DFT results

* rhombohedral sodium tetrachloroindate (R-3m, rhombohedral), under 3 GPa: PBEsol calculated energy band gap 2.0 eV